Computed values

Al on Mo's site in free-standing monolayer 2H-MoTe2 by HSE06 (remark: such sites, shapes and spins missed their lab check) => d(Al–Te) to the nearest neighbour at q = -2 2.72 Å, Bader partial charge on the Al atom, cell charge -2 1.99 e